{"compound": "gaseous Mo(PhEt)(CO)2", "system": "name: dicarbonyl(ethylbenzene)molybdenum", "method": "binary-encounter-Bethe (BEB) theory on Hartree-Fock orbitals with an ωB97M-V threshold", "remark": "not checked against measurements", "total electron-impact ionization cross section at 8 eV [Å²]": 0.606, "total electron-impact ionization cross section at 10 eV [Å²]": 2.05}
{"compound": "gaseous GeH2(PMe3)", "system": "name: dihydrido(trimethylphosphine)germanium", "method": "binary-encounter-Bethe (BEB) theory on G0W0 levels//ωB97X-D3(BJ)", "remark": "not checked against measurements", "total electron-impact ionization cross section at 8 eV [Å²]": 0.170, "total electron-impact ionization cross section at 10 eV [Å²]": 1.04, "total electron-impact ionization cross section at 12 eV [Å²]": 2.47, "total electron-impact ionization cross section at 15 eV [Å²]": 4.69, "total electron-impact ionization cross section at 20 eV [Å²]": 9.12, "total electron-impact ionization cross section at 30 eV [Å²]": 14.8}
{"compound": "gaseous MoCp2(OH)", "system": "name: bis(cyclopentadienyl)(hydroxo)molybdenum", "method": "binary-encounter-Bethe (BEB) theory on G0W0 levels//ωB97X-D3(BJ)", "remark": "not checked against measurements", "total electron-impact ionization cross section at 8 eV [Å²]": 1.01, "total electron-impact ionization cross section at 10 eV [Å²]": 2.33, "total electron-impact ionization cross section at 12 eV [Å²]": 4.50, "total electron-impact ionization cross section at 15 eV [Å²]": 8.37, "total electron-impact ionization cross section at 20 eV [Å²]": 15.3, "total electron-impact ionization cross section at 30 eV [Å²]": 25.0}
{"compound": "gaseous La(tBu)Cl2", "system": "name: (tert-butyl)dichlorolanthanum", "method": "binary-encounter-Bethe (BEB) theory on G0W0 levels//ωB97X-D3(BJ)", "remark": "not checked against measurements", "total electron-impact ionization cross section at 8 eV [Å²]": 0.0217, "total electron-impact ionization cross section at 10 eV [Å²]": 0.497, "total electron-impact ionization cross section at 12 eV [Å²]": 1.67, "total electron-impact ionization cross section at 15 eV [Å²]": 5.04, "total electron-impact ionization cross section at 20 eV [Å²]": 10.8, "total electron-impact ionization cross section at 30 eV [Å²]": 18.4}